{"formula": "(111) face of TiN with a complete NH adlayer in the bulk-continuation nitrogen sites", "case": "reaction MoF6 → MoF5* + F*, surface cell area 0.93 nm²", "xc": "rev-vdW-DF2//r2SCAN+rVV10", "remark": "r2SCAN+rVV10 missed its lab check on barriers; a structure isn't fully relaxed", "transition-state energy (relative to the separated reactants) [eV]": -0.31}